Relaxed structures from a DFT study of the reaction SiH4(g) + H* → SiH3* + H2(g) (exchange with a surface group; the molecule's Si atom gives one of its own H atoms to the leaving group, and takes the surface's) at a surface Si atom on H-covered 4H-SiC(11-20)

They can include metastable forms, forms that only their symmetry keeps from distorting, and reference structures, such as a clean host or a free molecule. Many lattices were held, and may come from another functional. Learned potentials proposed many of the starting structures, and made any amorphous part.

A slab (40 C, 36 H and 41 Si atoms), relaxed in r2SCAN+rVV10 with the first 32 atoms held:
117
Lattice="10.6518 0 0 0 10.0684 0 0 0 30" pbc="T T F"
H 0.185 2.021 6
H 5.511 2.021 6
H 3.736 4.538 6
H 9.062 4.538 6
H 1.59 7.055 6
H 6.916 7.055 6
H 3.365 9.572 6
H 8.691 9.572 6
H 3.172 2.25 6.335
H 8.498 2.25 6.335
H 1.397 4.767 6.335
H 6.723 4.767 6.335
H 3.929 7.284 6.335
H 9.255 7.284 6.335
H 0.379 9.801 6.335
H 5.704 9.801 6.335
Si 2.663 0 7.217
Si 7.989 0 7.217
C 2.663 1.89 7.217
C 7.989 1.89 7.217
Si 0.888 2.517 7.217
Si 6.213 2.517 7.217
C 0.888 4.407 7.217
C 6.213 4.407 7.217
Si 4.438 5.034 7.217
Si 9.764 5.034 7.217
C 4.438 6.924 7.217
C 9.764 6.924 7.217
Si 0.888 7.551 7.217
Si 6.213 7.551 7.217
C 0.888 9.441 7.217
C 6.213 9.441 7.217
Si 5.317 0.005 8.737
Si 10.642 0.004 8.737
C 5.324 1.896 8.742
C 10.649 1.895 8.741
Si 3.554 2.522 8.738
Si 8.88 2.522 8.738
C 3.555 4.403 8.745
C 8.88 4.403 8.745
Si 1.785 5.039 8.738
Si 7.11 5.039 8.738
C 1.777 6.93 8.742
C 7.103 6.93 8.742
Si 3.547 7.556 8.738
Si 8.872 7.556 8.738
C 3.547 9.437 8.744
C 8.872 9.437 8.745
Si 2.657 0.004 10.276
Si 7.983 0.004 10.277
C 2.662 1.896 10.272
C 7.988 1.897 10.273
Si 0.89 2.521 10.273
Si 6.215 2.521 10.276
C 0.891 4.408 10.272
C 6.217 4.408 10.272
Si 4.443 5.038 10.277
Si 9.769 5.039 10.278
C 4.438 6.931 10.273
C 9.764 6.931 10.273
Si 0.885 7.555 10.276
Si 6.211 7.555 10.276
C 0.883 9.441 10.271
C 6.209 9.442 10.272
Si 5.318 0.005 11.807
Si 10.645 0.004 11.806
C 5.321 1.894 11.812
C 10.646 1.893 11.805
Si 3.553 2.525 11.808
Si 8.879 2.526 11.807
C 3.551 4.406 11.815
C 8.877 4.407 11.815
Si 1.782 5.039 11.808
Si 7.108 5.039 11.808
C 1.779 6.928 11.813
C 7.105 6.929 11.812
Si 3.547 7.56 11.808
Si 8.873 7.56 11.808
C 3.549 9.441 11.812
C 8.875 9.441 11.814
Si 2.657 0.017 13.337
Si 7.983 0.018 13.337
C 2.641 1.889 13.317
C 7.969 1.89 13.315
Si 0.89 2.527 13.322
Si 6.218 2.528 13.332
C 0.862 4.388 13.309
C 6.188 4.39 13.31
Si 4.443 5.052 13.337
Si 9.77 5.052 13.338
C 4.458 6.924 13.315
C 9.783 6.924 13.316
Si 0.884 7.562 13.333
Si 6.209 7.563 13.332
C 0.913 9.424 13.309
C 6.239 9.425 13.308
H 3.145 2.263 14.218
H 8.478 2.261 14.215
H 1.38 4.726 14.219
H 6.704 4.736 14.217
H 3.95 7.295 14.215
H 9.276 7.296 14.216
H 0.397 9.771 14.217
H 5.723 9.77 14.216
H 0.182 2.049 14.547
H 5.528 2.059 14.571
H 3.758 4.587 14.578
H 9.083 4.588 14.579
H 1.572 7.092 14.572
H 6.898 7.093 14.571
H 3.354 9.615 14.567
H 8.669 9.623 14.579
H 1.659 0.578 16.339
H 1.784 2.984 16.575
Si 1.227 1.738 17.154
H 10.401 1.809 17.175
H 1.731 1.573 18.538

A slab (40 C, 36 H and 41 Si atoms), relaxed in r2SCAN+rVV10 with the first 32 atoms held:
117
Lattice="10.6518 0 0 0 10.0684 0 0 0 30" pbc="T T F"
H 0.185 2.021 6
H 5.511 2.021 6
H 3.736 4.538 6
H 9.062 4.538 6
H 1.59 7.055 6
H 6.916 7.055 6
H 3.365 9.572 6
H 8.691 9.572 6
H 3.172 2.25 6.335
H 8.498 2.25 6.335
H 1.397 4.767 6.335
H 6.723 4.767 6.335
H 3.929 7.284 6.335
H 9.255 7.284 6.335
H 0.379 9.801 6.335
H 5.704 9.801 6.335
Si 2.663 0 7.217
Si 7.989 0 7.217
C 2.663 1.89 7.217
C 7.989 1.89 7.217
Si 0.888 2.517 7.217
Si 6.213 2.517 7.217
C 0.888 4.407 7.217
C 6.213 4.407 7.217
Si 4.438 5.034 7.217
Si 9.764 5.034 7.217
C 4.438 6.924 7.217
C 9.764 6.924 7.217
Si 0.888 7.551 7.217
Si 6.213 7.551 7.217
C 0.888 9.441 7.217
C 6.213 9.441 7.217
Si 5.317 0.005 8.737
Si 10.642 0.004 8.737
C 5.324 1.895 8.742
C 10.649 1.895 8.741
Si 3.554 2.522 8.738
Si 8.88 2.522 8.738
C 3.555 4.403 8.745
C 8.88 4.403 8.745
Si 1.785 5.039 8.738
Si 7.11 5.039 8.738
C 1.777 6.93 8.742
C 7.103 6.93 8.742
Si 3.547 7.556 8.738
Si 8.872 7.556 8.738
C 3.547 9.437 8.744
C 8.872 9.437 8.745
Si 2.657 0.004 10.276
Si 7.983 0.004 10.277
C 2.662 1.896 10.271
C 7.988 1.897 10.273
Si 0.89 2.521 10.274
Si 6.215 2.521 10.276
C 0.892 4.408 10.272
C 6.218 4.408 10.272
Si 4.443 5.038 10.277
Si 9.769 5.038 10.277
C 4.438 6.931 10.273
C 9.764 6.931 10.273
Si 0.885 7.555 10.276
Si 6.211 7.555 10.276
C 0.883 9.442 10.271
C 6.209 9.442 10.272
Si 5.318 0.005 11.807
Si 10.645 0.005 11.806
C 5.321 1.894 11.811
C 10.646 1.893 11.808
Si 3.553 2.525 11.806
Si 8.879 2.526 11.806
C 3.552 4.407 11.814
C 8.877 4.407 11.815
Si 1.783 5.039 11.808
Si 7.107 5.039 11.809
C 1.779 6.928 11.812
C 7.105 6.928 11.812
Si 3.547 7.56 11.808
Si 8.873 7.559 11.808
C 3.549 9.441 11.813
C 8.875 9.441 11.815
Si 2.657 0.018 13.336
Si 7.982 0.018 13.336
C 2.641 1.889 13.312
C 7.968 1.89 13.315
Si 0.892 2.527 13.324
Si 6.215 2.528 13.332
C 0.862 4.389 13.309
C 6.188 4.389 13.31
Si 4.442 5.05 13.339
Si 9.771 5.052 13.336
C 4.457 6.923 13.316
C 9.784 6.924 13.316
Si 0.884 7.562 13.333
Si 6.209 7.562 13.332
C 0.913 9.423 13.307
C 6.238 9.424 13.308
H 3.14 2.264 14.217
H 8.476 2.263 14.214
H 1.382 4.727 14.218
H 6.703 4.735 14.218
H 3.949 7.295 14.215
H 9.275 7.295 14.215
H 0.4 9.769 14.217
H 5.722 9.77 14.216
H 0.189 2.055 14.556
H 5.525 2.059 14.571
H 3.757 4.582 14.579
H 9.085 4.585 14.578
H 1.572 7.089 14.571
H 6.899 7.093 14.571
H 3.352 9.619 14.57
H 8.668 9.626 14.579
H 1.283 0.252 16.395
Si 1.907 1.467 17.038
H 0.455 2.329 17.019
H 0.159 1.598 17.324
H 1.715 1.021 18.468

A slab (40 C, 36 H and 41 Si atoms), relaxed in r2SCAN+rVV10 with the first 32 atoms held:
117
Lattice="10.6518 0 0 0 10.0684 0 0 0 30" pbc="T T F"
H 0.185 2.021 6
H 5.511 2.021 6
H 3.736 4.538 6
H 9.062 4.538 6
H 1.59 7.055 6
H 6.916 7.055 6
H 3.365 9.572 6
H 8.691 9.572 6
H 3.172 2.25 6.335
H 8.498 2.25 6.335
H 1.397 4.767 6.335
H 6.723 4.767 6.335
H 3.929 7.284 6.335
H 9.255 7.284 6.335
H 0.379 9.801 6.335
H 5.704 9.801 6.335
Si 2.663 0 7.217
Si 7.989 0 7.217
C 2.663 1.89 7.217
C 7.989 1.89 7.217
Si 0.888 2.517 7.217
Si 6.213 2.517 7.217
C 0.888 4.407 7.217
C 6.213 4.407 7.217
Si 4.438 5.034 7.217
Si 9.764 5.034 7.217
C 4.438 6.924 7.217
C 9.764 6.924 7.217
Si 0.888 7.551 7.217
Si 6.213 7.551 7.217
C 0.888 9.441 7.217
C 6.213 9.441 7.217
Si 5.316 0.004 8.737
Si 10.643 0.005 8.737
C -0.001 1.896 8.743
C 5.324 1.895 8.742
Si 3.554 2.521 8.739
Si 8.881 2.521 8.738
C 3.554 4.402 8.746
C 8.882 4.403 8.745
Si 1.784 5.039 8.738
Si 7.112 5.039 8.735
C 1.777 6.93 8.742
C 7.103 6.93 8.742
Si 3.546 7.557 8.737
Si 8.872 7.557 8.737
C 3.546 9.437 8.745
C 8.872 9.437 8.744
Si 2.657 0.004 10.277
Si 7.983 0.004 10.277
C 2.664 1.897 10.274
C 7.989 1.896 10.272
Si 0.89 2.521 10.278
Si 6.216 2.519 10.274
C 0.895 4.408 10.274
C 6.218 4.407 10.269
Si 4.447 5.04 10.274
Si 9.772 5.038 10.277
C 4.438 6.93 10.271
C 9.764 6.931 10.272
Si 0.884 7.556 10.275
Si 6.211 7.555 10.275
C 0.883 9.442 10.271
C 6.208 9.441 10.271
Si 5.317 0.002 11.807
Si 10.643 0.006 11.807
C 5.323 1.891 11.808
C 10.648 1.895 11.812
Si 3.556 2.518 11.812
Si 8.881 2.524 11.807
C 3.556 4.406 11.824
C 8.88 4.405 11.812
Si 1.781 5.042 11.812
Si 7.115 5.038 11.798
C 1.778 6.929 11.809
C 7.104 6.926 11.81
Si 3.542 7.561 11.802
Si 8.872 7.559 11.807
C 3.548 9.439 11.813
C 8.873 9.44 11.813
Si 2.652 0.012 13.337
Si 7.983 0.016 13.338
C 2.642 1.882 13.313
C 7.971 1.888 13.314
Si 0.893 2.525 13.337
Si 6.219 2.517 13.33
C 0.864 4.39 13.311
C 6.198 4.382 13.304
Si 4.485 5.074 13.308
Si 9.77 5.051 13.338
C 4.453 6.927 13.315
C 9.78 6.922 13.312
Si 0.88 7.562 13.333
Si 6.214 7.561 13.335
C 0.907 9.423 13.305
C 6.237 9.422 13.31
H 3.138 2.23 14.229
H 8.476 2.259 14.216
H 1.365 4.742 14.226
H 6.719 4.729 14.206
H 3.951 7.286 14.221
H 9.276 7.292 14.215
H 0.396 9.768 14.216
H 5.721 9.765 14.219
H 3.677 4.287 14.457
H 0.205 2.06 14.575
H 5.526 2.054 14.565
H 9.083 4.584 14.575
H 1.569 7.095 14.566
H 6.897 7.082 14.571
H 3.338 9.611 14.574
H 8.668 9.619 14.577
H 5.087 5.3 15.877
H 2.927 5.779 15.914
Si 3.786 4.535 16.077
H 1.786 1.488 20.029
H 1.309 2.011 20.254

A slab (40 C, 36 H and 41 Si atoms), relaxed in r2SCAN+rVV10 with the first 32 atoms held:
117
Lattice="10.6518 0 0 0 10.0684 0 0 0 30" pbc="T T F"
H 0.185 2.021 6
H 5.511 2.021 6
H 3.736 4.538 6
H 9.062 4.538 6
H 1.59 7.055 6
H 6.916 7.055 6
H 3.365 9.572 6
H 8.691 9.572 6
H 3.172 2.25 6.335
H 8.498 2.25 6.335
H 1.397 4.767 6.335
H 6.723 4.767 6.335
H 3.929 7.284 6.335
H 9.255 7.284 6.335
H 0.379 9.801 6.335
H 5.704 9.801 6.335
Si 2.663 0 7.217
Si 7.989 0 7.217
C 2.663 1.89 7.217
C 7.989 1.89 7.217
Si 0.888 2.517 7.217
Si 6.213 2.517 7.217
C 0.888 4.407 7.217
C 6.213 4.407 7.217
Si 4.438 5.034 7.217
Si 9.764 5.034 7.217
C 4.438 6.924 7.217
C 9.764 6.924 7.217
Si 0.888 7.551 7.217
Si 6.213 7.551 7.217
C 0.888 9.441 7.217
C 6.213 9.441 7.217
Si 5.316 0.005 8.737
Si 10.643 0.005 8.737
C 5.324 1.896 8.741
C 10.65 1.896 8.742
Si 3.554 2.522 8.738
Si 8.88 2.522 8.738
C 8.881 4.403 8.744
Si 1.785 5.039 8.739
Si 7.11 5.039 8.737
C 1.777 6.93 8.742
C 7.103 6.93 8.741
Si 3.546 7.556 8.737
Si 8.873 7.557 8.737
C 3.546 9.437 8.744
C 8.872 9.438 8.744
C 3.555 4.403 8.751
Si 2.658 0.005 10.275
Si 7.982 0.005 10.276
C 2.663 1.898 10.271
C 7.988 1.897 10.272
Si 0.89 2.521 10.276
Si 6.215 2.521 10.274
C 0.894 4.408 10.273
C 6.216 4.408 10.271
Si 4.444 5.038 10.288
Si 9.772 5.039 10.275
C 4.438 6.929 10.272
C 9.765 6.931 10.271
Si 0.886 7.556 10.275
Si 6.211 7.556 10.274
C 0.884 9.442 10.271
C 6.208 9.442 10.271
Si 5.318 0.005 11.806
Si 10.642 0.006 11.805
C 5.321 1.894 11.81
C 10.646 1.895 11.81
Si 3.553 2.523 11.809
Si 8.88 2.527 11.805
C 3.55 4.405 11.84
C 8.879 4.408 11.809
Si 1.781 5.04 11.813
Si 7.111 5.041 11.8
C 1.78 6.928 11.81
C 7.107 6.929 11.806
Si 3.548 7.559 11.803
Si 8.873 7.561 11.805
C 3.549 9.439 11.811
C 8.874 9.442 11.812
Si 2.651 0.011 13.33
Si 7.984 0.02 13.335
C 2.638 1.879 13.304
C 7.971 1.891 13.313
Si 0.89 2.524 13.333
Si 6.222 2.53 13.325
C 0.856 4.388 13.31
C 6.202 4.392 13.3
Si 9.764 5.051 13.334
C 4.462 6.935 13.311
C 9.781 6.923 13.311
Si 0.88 7.562 13.328
Si 6.215 7.564 13.327
C 0.908 9.422 13.303
C 6.24 9.426 13.307
Si 4.451 5.054 13.371
H 3.15 2.232 14.206
H 8.477 2.264 14.214
H 1.353 4.747 14.223
H 6.727 4.727 14.206
H 3.957 7.334 14.202
H 9.276 7.295 14.213
H 0.396 9.768 14.214
H 5.724 9.768 14.217
H 0.205 2.055 14.574
H 5.529 2.069 14.566
H 9.077 4.588 14.574
H 1.567 7.099 14.566
H 6.901 7.09 14.566
H 3.336 9.619 14.573
H 8.67 9.623 14.575
Si 3.762 4.63 15.591
H 3.435 3.239 16
H 2.626 5.496 16.003
H 4.953 5.056 16.382
H 0.143 9.123 20.127
H 10.33 9.703 20.14

A slab (40 C, 36 H and 41 Si atoms), relaxed in r2SCAN+rVV10 with the first 32 atoms held:
117
Lattice="10.6518 0 0 0 10.0684 0 0 0 30" pbc="T T F"
H 0.185 2.021 6
H 5.511 2.021 6
H 3.736 4.538 6
H 9.062 4.538 6
H 1.59 7.055 6
H 6.916 7.055 6
H 3.365 9.572 6
H 8.691 9.572 6
H 3.172 2.25 6.335
H 8.498 2.25 6.335
H 1.397 4.767 6.335
H 6.723 4.767 6.335
H 3.929 7.284 6.335
H 9.255 7.284 6.335
H 0.379 9.801 6.335
H 5.704 9.801 6.335
Si 2.663 0 7.217
Si 7.989 0 7.217
C 2.663 1.89 7.217
C 7.989 1.89 7.217
Si 0.888 2.517 7.217
Si 6.213 2.517 7.217
C 0.888 4.407 7.217
C 6.213 4.407 7.217
Si 4.438 5.034 7.217
Si 9.764 5.034 7.217
C 4.438 6.924 7.217
C 9.764 6.924 7.217
Si 0.888 7.551 7.217
Si 6.213 7.551 7.217
C 0.888 9.441 7.217
C 6.213 9.441 7.217
Si 5.317 0.005 8.737
Si 10.643 0.004 8.737
C 5.324 1.896 8.742
C 10.65 1.895 8.743
Si 3.554 2.522 8.738
Si 8.88 2.522 8.738
C 3.555 4.403 8.744
C 8.88 4.403 8.744
Si 1.785 5.039 8.738
Si 7.11 5.039 8.737
C 1.777 6.93 8.742
C 7.103 6.93 8.741
Si 3.547 7.556 8.738
Si 8.872 7.557 8.738
C 3.546 9.437 8.745
C 8.872 9.438 8.745
Si 2.658 0.004 10.277
Si 7.983 0.005 10.277
C 2.663 1.896 10.273
C 7.989 1.897 10.273
Si 0.89 2.521 10.276
Si 6.216 2.521 10.276
C 0.891 4.408 10.272
C 6.218 4.408 10.272
Si 4.444 5.038 10.276
Si 9.769 5.039 10.277
C 4.439 6.93 10.272
C 9.764 6.931 10.273
Si 0.886 7.555 10.276
Si 6.211 7.556 10.274
C 0.883 9.442 10.272
C 6.209 9.442 10.272
Si 5.319 0.005 11.808
Si 10.644 0.005 11.807
C 5.322 1.894 11.812
C 10.647 1.894 11.812
Si 3.555 2.525 11.807
Si 8.88 2.526 11.808
C 3.552 4.407 11.812
C 8.877 4.407 11.814
Si 1.782 5.038 11.808
Si 7.107 5.04 11.808
C 1.781 6.928 11.811
C 7.105 6.928 11.807
Si 3.549 7.558 11.807
Si 8.872 7.56 11.806
C 3.55 9.44 11.814
C 8.874 9.442 11.815
Si 2.656 0.017 13.336
Si 7.982 0.019 13.338
C 2.644 1.889 13.314
C 7.97 1.891 13.316
Si 0.893 2.527 13.332
Si 6.218 2.528 13.333
C 0.862 4.39 13.309
C 6.187 4.39 13.31
Si 4.442 5.05 13.337
Si 9.77 5.052 13.336
C 4.46 6.923 13.318
C 9.783 6.924 13.314
Si 0.883 7.562 13.33
Si 6.213 7.561 13.33
C 0.912 9.424 13.308
C 6.238 9.423 13.31
H 3.152 2.259 14.215
H 8.478 2.261 14.216
H 1.378 4.736 14.218
H 6.701 4.738 14.219
H 3.94 7.302 14.209
H 9.275 7.295 14.214
H 0.396 9.769 14.216
H 5.721 9.765 14.219
H 0.205 2.057 14.571
H 5.529 2.058 14.573
H 3.746 4.581 14.57
H 9.084 4.588 14.577
H 1.572 7.092 14.569
H 6.918 7.086 14.555
H 3.342 9.618 14.577
H 8.667 9.622 14.579
H 5.433 5.737 16.509
H 5.25 8.15 16.516
H 3.266 6.787 16.74
Si 4.704 6.893 17.081
H 4.867 6.903 18.553

A slab (40 C, 36 H and 41 Si atoms), relaxed in r2SCAN+rVV10 with the first 32 atoms held:
117
Lattice="10.6518 0 0 0 10.0684 0 0 0 30" pbc="T T F"
H 0.185 2.021 6
H 5.511 2.021 6
H 3.736 4.538 6
H 9.062 4.538 6
H 1.59 7.055 6
H 6.916 7.055 6
H 3.365 9.572 6
H 8.691 9.572 6
H 3.172 2.25 6.335
H 8.498 2.25 6.335
H 1.397 4.767 6.335
H 6.723 4.767 6.335
H 3.929 7.284 6.335
H 9.255 7.284 6.335
H 0.379 9.801 6.335
H 5.704 9.801 6.335
Si 2.663 0 7.217
Si 7.989 0 7.217
C 2.663 1.89 7.217
C 7.989 1.89 7.217
Si 0.888 2.517 7.217
Si 6.213 2.517 7.217
C 0.888 4.407 7.217
C 6.213 4.407 7.217
Si 4.438 5.034 7.217
Si 9.764 5.034 7.217
C 4.438 6.924 7.217
C 9.764 6.924 7.217
Si 0.888 7.551 7.217
Si 6.213 7.551 7.217
C 0.888 9.441 7.217
C 6.213 9.441 7.217
Si 5.316 0.005 8.737
Si 10.643 0.004 8.737
C 5.324 1.896 8.742
C 10.65 1.895 8.742
Si 3.554 2.522 8.738
Si 8.88 2.522 8.738
C 3.554 4.403 8.744
C 8.88 4.403 8.744
Si 1.784 5.039 8.738
Si 7.111 5.039 8.737
C 1.777 6.93 8.742
C 7.103 6.93 8.742
Si 3.547 7.556 8.738
Si 8.872 7.557 8.738
C 3.546 9.437 8.745
C 8.872 9.438 8.745
Si 2.658 0.004 10.277
Si 7.983 0.005 10.277
C 2.663 1.896 10.273
C 7.989 1.897 10.273
Si 0.89 2.521 10.276
Si 6.216 2.521 10.275
C 0.891 4.408 10.272
C 6.218 4.408 10.27
Si 4.443 5.038 10.276
Si 9.769 5.039 10.277
C 4.438 6.931 10.273
C 9.764 6.931 10.273
Si 0.886 7.555 10.276
Si 6.211 7.556 10.275
C 0.883 9.442 10.272
C 6.209 9.442 10.272
Si 5.318 0.005 11.807
Si 10.644 0.005 11.807
C 5.322 1.894 11.811
C 10.647 1.894 11.812
Si 3.555 2.525 11.807
Si 8.88 2.526 11.808
C 3.552 4.407 11.812
C 8.877 4.407 11.814
Si 1.782 5.039 11.808
Si 7.107 5.039 11.805
C 1.78 6.928 11.812
C 7.105 6.928 11.809
Si 3.548 7.559 11.809
Si 8.873 7.56 11.807
C 3.549 9.44 11.814
C 8.874 9.442 11.815
Si 2.656 0.018 13.336
Si 7.982 0.018 13.338
C 2.644 1.89 13.314
C 7.969 1.89 13.316
Si 0.892 2.527 13.332
Si 6.217 2.528 13.332
C 0.862 4.39 13.309
C 6.187 4.39 13.305
Si 4.443 5.05 13.336
Si 9.769 5.052 13.336
C 4.458 6.922 13.317
C 9.783 6.924 13.315
Si 0.883 7.562 13.332
Si 6.211 7.56 13.33
C 0.912 9.424 13.308
C 6.238 9.423 13.309
H 3.152 2.259 14.214
H 8.477 2.261 14.216
H 1.377 4.736 14.217
H 6.708 4.737 14.21
H 3.952 7.293 14.218
H 9.274 7.295 14.214
H 0.396 9.769 14.216
H 5.722 9.767 14.218
H 0.204 2.057 14.571
H 5.526 2.057 14.569
H 3.749 4.578 14.569
H 9.082 4.588 14.577
H 1.572 7.092 14.571
H 6.908 7.088 14.564
H 3.342 9.621 14.576
H 8.666 9.62 14.579
H 5.035 6.256 16.4
H 6.022 4.049 16.508
Si 5.798 5.313 17.25
H 7.104 5.915 17.605
H 5.028 5.027 18.482

A slab (40 C, 34 H and 41 Si atoms), relaxed in r2SCAN+rVV10 with the first 32 atoms held:
115
Lattice="10.6518 0 0 0 10.0684 0 0 0 30" pbc="T T F"
H 0.185 2.021 6
H 5.511 2.021 6
H 3.736 4.538 6
H 9.062 4.538 6
H 1.59 7.055 6
H 6.916 7.055 6
H 3.365 9.572 6
H 8.691 9.572 6
H 3.172 2.25 6.335
H 8.498 2.25 6.335
H 1.397 4.767 6.335
H 6.723 4.767 6.335
H 3.929 7.284 6.335
H 9.255 7.284 6.335
H 0.379 9.801 6.335
H 5.704 9.801 6.335
Si 2.663 0 7.217
Si 7.989 0 7.217
C 2.663 1.89 7.217
C 7.989 1.89 7.217
Si 0.888 2.517 7.217
Si 6.213 2.517 7.217
C 0.888 4.407 7.217
C 6.213 4.407 7.217
Si 4.438 5.034 7.217
Si 9.764 5.034 7.217
C 4.438 6.924 7.217
C 9.764 6.924 7.217
Si 0.888 7.551 7.217
Si 6.213 7.551 7.217
C 0.888 9.441 7.217
C 6.213 9.441 7.217
Si 5.316 0.004 8.737
Si 10.642 0.004 8.737
C 5.323 1.895 8.741
C 10.65 1.896 8.742
Si 3.554 2.522 8.738
Si 8.88 2.522 8.737
C 8.88 4.403 8.744
Si 1.785 5.039 8.739
Si 7.109 5.039 8.737
C 1.777 6.929 8.742
C 7.103 6.93 8.742
Si 3.546 7.555 8.738
Si 8.872 7.557 8.737
C 3.547 9.436 8.744
C 8.872 9.437 8.744
C 3.555 4.403 8.75
Si 2.658 0.004 10.275
Si 7.982 0.004 10.276
C 2.664 1.897 10.271
C 7.987 1.897 10.271
Si 0.891 2.521 10.275
Si 6.215 2.521 10.274
C 0.894 4.408 10.273
C 6.216 4.407 10.271
Si 4.443 5.037 10.289
Si 9.771 5.039 10.275
C 4.438 6.928 10.273
C 9.765 6.931 10.271
Si 0.886 7.555 10.275
Si 6.211 7.555 10.275
C 0.884 9.441 10.27
C 6.208 9.442 10.271
Si 5.318 0.004 11.807
Si 10.642 0.005 11.803
C 5.321 1.893 11.81
C 10.646 1.894 11.809
Si 3.553 2.522 11.809
Si 8.88 2.526 11.804
C 3.55 4.405 11.841
C 8.878 4.406 11.808
Si 1.78 5.038 11.813
Si 7.111 5.04 11.801
C 1.78 6.926 11.811
C 7.106 6.929 11.807
Si 3.548 7.558 11.804
Si 8.872 7.56 11.804
C 3.549 9.438 11.81
C 8.873 9.441 11.811
Si 2.651 0.01 13.329
Si 7.984 0.019 13.335
C 2.637 1.878 13.303
C 7.972 1.891 13.313
Si 0.889 2.522 13.331
Si 6.222 2.529 13.325
C 0.855 4.386 13.309
C 6.202 4.391 13.301
Si 9.763 5.051 13.333
C 4.461 6.934 13.313
C 9.78 6.922 13.311
Si 0.879 7.562 13.328
Si 6.215 7.563 13.328
C 0.907 9.422 13.303
C 6.24 9.425 13.308
Si 4.451 5.054 13.373
H 3.148 2.23 14.206
H 8.479 2.263 14.213
H 1.351 4.745 14.224
H 6.728 4.727 14.207
H 3.957 7.334 14.204
H 9.273 7.294 14.211
H 0.394 9.768 14.212
H 5.724 9.768 14.217
H 0.204 2.052 14.571
H 5.529 2.068 14.567
H 9.077 4.587 14.572
H 1.566 7.099 14.566
H 6.9 7.089 14.567
H 3.336 9.619 14.571
H 8.67 9.622 14.575
Si 3.761 4.63 15.592
H 3.438 3.238 15.998
H 2.619 5.489 16.002
H 4.947 5.061 16.386
